We ran HSE06 on the O interstitial at the SiO₂/Si₀.₅Ge₀.₅(001) interface (Si₀.₅Ge₀.₅ strained to Si) (depth 0.9 Å in Si₀.₅Ge₀.₅ from interface 2, 1 Ge + 1 Si neighbours for q = 0, 2 Si for q = -2) (remark: one site in one model; one charge is only metastable; its rebonding leaves an atom further out short of a bond; its depth differs with its charge; this method missed its lab check) and found that its Fermi level above the amorphous SiO₂ VBM at which charge states 0 and -2 have equal formation energy is 5.90 eV, its E_C − E_t (0/-2, a-SiO₂) is 1.57 eV, its trap energy E_T − E_V for the -1/-2 transition, with respect to the Si₀.₅Ge₀.₅ valence band is 0.84 eV, its E_CBM(Si₀.₅Ge₀.₅) − ε(-1/-2) is -0.10 eV, its Fermi level above the amorphous SiO₂ VBM at which charge states -1 and -2 have equal formation energy is 5.51 eV and its E_C − E_t (-1/-2, a-SiO₂) is 1.96 eV.
We ran HSE06 on oxygen vacancy near the interface of germanium (001) with SiO₂ (2-coordinated site (all Si) in amorphous SiO₂, 5.3 Å away from interface 2) (remark: one site in one model; one charge is only metastable; this method missed its lab check) and found that its Fermi level above the amorphous SiO₂ VBM at which charge states +2 and 0 have equal formation energy is 1.78 eV, its E_C − E_t (+2/0, a-SiO₂) is 5.69 eV, its trap energy E_T − E_V for the +1/0 transition, referenced to the Ge valence band is -2.99 eV, its trap level depth E_c − E_t for the +1/0 transition, relative to E_c of germanium is 3.65 eV, its Fermi level above the amorphous SiO₂ VBM at which charge states +1 and 0 have equal formation energy is 0.62 eV and its E_C − E_t (+1/0, a-SiO₂) is 6.85 eV.